Computed values

Within r2SCAN, Ba35GdSnGe15O4 (Pm) (remark: the magnetic order is undecided) is found to have a magnetization M of 0.1 μB/atom.

Ni$_{7}$Pd (#225) was studied in r2SCAN, where its largest atom-resolved magnetic moment equals 0.88 μB, its μ_0M_s equals 0.73 T, its magnitude of the spin polarisation P at the Fermi energy equals 77 % and its FM stabilisation energy against the most favourable competing order equals 66 meV per magnetic atom.

Within HSE06, Ba$_{7}$Ti$_{32}$TeO$_{72}$ (#38) is found to have a calculated VBM–CBM gap of 2.5 eV.

Within r2SCAN, the (0001) facet of TaNb$_{2}$AuC$_{2}$S (#187) is found to have a ΔE$_{ads}$ of undissociated H$_{2}$O at the r²SCAN level of -0.27 eV.

Within HSE06, SrReO4 (Cmcm) is found to have an atomic volume of 14 Å^3/atom.

Within r2SCAN, LiNi7Mo8O32 (P2) is found to have a volumetric mass density of 4.87 g/cm3, an E$_{compound}$ − E$_{competing}$ phases of 11 meV atom⁻¹ and an E$_{coh}$ of 5.40 eV/atom.

Within r2SCAN+rVV10, Ba4AgAsSe2 (P4/mmm) is found to have a shear modulus G of 19 GPa and a Young's modulus (Y) of 49 GPa.

Ga$_{4}$O$_{5}$F$_{2}$ (#12) was studied in rev-vdW-DF2, where its enthalpy of formation equals -2.1 eV/atom.

Cu$_{2}$SiO$_{3}$ (#76) was studied in the study of doping limits (r2SCAN, against HSE06's band edges), where its E$_{C}$ − E$_{F}$ at the n-type doping limit equals 1.39 eV and its p-type doping limit relative to the valence band maximum equals -0.18 eV.

Mg$_{3}$(SO$_{4}$)$_{2}$(SeO$_{4}$) (#63) was studied in r2SCAN, where its shear modulus G equals 52 GPa and its Young's modulus (Y) equals 126 GPa.

BaTa2O6 (Cmcm) was studied in r2SCAN, where its enthalpy of formation equals -3.3 eV/atom.

Within HSE06, as a correction to r2SCAN+rVV10, the (11-20) facet of 4H-SiC is found to have an IP_HSE06 of 6.44 eV and an electron affinity χ of the lowest-energy surface calculated with HSE06 of 3.29 eV. Experiment gives SiC (4H, P63mc) an electron affinity of 3.1 eV. Experiment gives SiC (phase not stated) an ionisation energy of 6.5 eV (approximate value).

Within r2SCAN, Hf$_{3}$Nb$_{2}$Sb$_{3}$ (#12) is found to have an enthalpy of formation of -0.4 eV/atom.

Within HSE06, ZnGeMoO$_{6}$ (#102) is found to have a magnetization M of 0.0 μB/atom.

Within PBEsol, HgRhO$_{2}$ (#166) is found to have a volumetric mass density of 9.84 g/cm3, an E$_{compound}$ − E$_{competing}$ phases of 56 meV atom⁻¹ and a DOS at the Fermi level of 0.53 per eV per atom.

BaCaMg$_{2}$Nb$_{2}$N$_{6}$ (#59) was studied in r2SCAN, where its magnetization M equals 0.0 μB/atom.